r2SCAN+rVV10 predicts that the etch step (*Si)SiBr3 + Br2(g) → *SiBr + SiBr4(g) (Br2 breaking the last Si-Si back bond) on Si(111) with one H on each top Si atom (cell area 1.15 nm²) (remark: not checked against measurements) has an adsorption energy before reaction (negative if bound) of -0.35 eV, a reaction energy (from the separated reactants to the separated products) of -2.43 eV, a reaction energy (from the separated reactants to the adsorbed products, before desorption) of -2.72 eV and a desorption energy of the gaseous product of 0.29 eV. HSE06-D3(BJ)//r2SCAN+rVV10 predicts that the etch step (*O)2SiF2 + F(g) → (*O)SiF3 + *O• (F• breaking the Si-O back bond, from the Si side) on amorphous SiO2 (4.1 F nm⁻²) (initial Si site coordination: 2 F at 1.56/1.58 Å + 2 O at 1.60/1.61 Å, A_cell = 1.45 nm²) (remark: not checked against measurements; one patch of a glass that a learned potential made; one site of one small amorphous model; the surface is metastable, as it has a lower form) has an adsorption energy before reaction (negative if bound) of -0.03 eV and a reaction energy (from the separated reactants to the product) of -0.68 eV. rev-vdW-DF2//r2SCAN+rVV10 gives the reaction SiH2Cl2(g) → SiH2Cl* + Cl* (dissociative adsorption; the two halves go to facing atoms of two dimer rows) at whichever two nearby dimer atoms give the lowest path (bare Ge and bare Ge) on clean Si(001) 2×1 surface terminated by two atomic layers of Ge (surface supercell of 2.36 nm²) (remark: not checked against measurements) an adsorption energy before reaction (negative if bound) of -0.41 eV and a reaction energy (from the separated reactants to the product) of -0.90 eV. rev-vdW-DF2//r2SCAN+rVV10 predicts that the etch step (*Ge)3GeBr + HBr(g) → (*Ge)2GeBr2 + *GeH (HBr breaking the Ge-Ge back bond) on Br-terminated Ge(111) (one Br per surface Ge atom) (in-plane cell area of 1.25 nm²) (remark: not checked against measurements) has an adsorption energy before reaction (negative if bound) of -0.19 eV and a reaction energy (from the separated reactants to the product) of 1.84 eV. rev-vdW-DF2//r2SCAN+rVV10 gives the reaction O-InCl2* + H2O → O-InCl(OH)* + HCl (co-reactant's ligand exchange; following O-H* + InCl3 → O-InCl2* + HCl; the grafted In is bonded to three O of the surface) on amorphous InGaZnO4 with 6.9 OH per nm² (1.16 nm² cell) (remark: not checked against measurements; one patch of a glass that a learned potential made) an adsorption energy before reaction (negative if bound) of -0.97 eV and a reaction energy (from the separated reactants to the separated products) of 0.51 eV. HSE06-D3(BJ)//r2SCAN+rVV10 predicts that the ligand transfer F* + SiCl(CH3)3 → Cl* + SiF(CH3)3, which hands Cl to a top Zn atom (originally bonded to 4 F and 1 O) on fluorinated wurtzite ZnO(10-10), with 11.9 F per nm² (1.34 nm² cell) (remark: not checked against measurements; the surface is metastable, as it has a lower form) has an adsorption energy before reaction (negative if bound) of -0.66 eV, a reaction energy (from the separated reactants to the separated products) of -0.95 eV, a reaction energy (from the separated reactants to the adsorbed products, before desorption) of -1.08 eV and a desorption energy of the gaseous product of 0.13 eV. RPBE//r2SCAN+rVV10 gives the etch step (*N)2(*NH)SiCl + HF(g) → (*N)2(*NH)SiF + HCl(g) (HF replacing Cl) on β-Si3N4(0001) (Cl: 6.0 nm⁻², NH: 6.0 nm⁻²) (in-plane cell area of 1.50 nm²) (remark: not checked against measurements) an adsorption energy before reaction (negative if bound) of 0.00 eV, a reaction energy (from the separated reactants to the separated products) of -0.74 eV, a reaction energy (from the separated reactants to the adsorbed products, before desorption) of -0.68 eV and a desorption energy of the gaseous product of -0.06 eV. RPBE//r2SCAN+rVV10 predicts that the reaction SiH2(g) + CH3* → CH2(SiH3)* (insertion in a surface bond) at a surface Si atom at a step's edge on otherwise H-covered 4H-SiC(000-1) with bilayer steps (a neighbouring Si bears H, 2.62 nm² cell) (remark: not checked against measurements; a structure isn't fully relaxed) has an adsorption energy before reaction (negative if bound) of -0.14 eV and a reaction energy (from the separated reactants to the product) of -2.02 eV. r2SCAN+rVV10 predicts that the etch step CH3F(g) → CH3 (on 1 O) + F (on 2 Hf) (CH3F breaking its C-F bond) on clean (001) facet of m-HfO2 (cell area 1.06 nm²) (remark: not checked against measurements; the surface is metastable, as it has a lower form) has an adsorption energy before reaction (negative if bound) of -0.95 eV and a reaction energy (from the separated reactants to the product) of -2.81 eV.